Computed values

Q: What does DFT-PBEsol give for a neutral Ga-site vacancy in GaCa5Ge2 (I4/mcm) (32-atom supercell)?
A: The density of states within about 0.4 eV of the Fermi energy is 0.602 states/eV per atom.

Q: What does DFT-HSE06 give for neutral B at an interstitial site in Mo7Nb (R-3m) (32-atom supercell)?
A: The density of states within about 0.4 eV of the Fermi energy is 0.434 states/eV per atom.

Q: What does DFT-r2SCAN give for AlGaAg2O4 (I-4) (remark: doubtful: the cell is unstable against strain in DFT)?
A: The elastic modulus C44 is 16.72 GPa, the ν_VRH is 0.421, the longitudinal sound velocity v_l (polycrystalline) is 5.005 km s⁻¹, the polycrystalline transverse sound velocity is 1.849 km s⁻¹ and the elastic Debye temperature θ_D is 264.9 K.

Task: estimate the DFT-PBEsol result for V3Nb5C3N5 (P3m1).
Answer: density of states within about 0.4 eV of the Fermi energy 0.511 states/eV per atom, G_VRH 197.3 GPa, modulus of elasticity (Hill average) 490.3 GPa, elastic modulus C11 566.0 GPa, elastic modulus C12 195.1 GPa and elastic modulus C13 132.5 GPa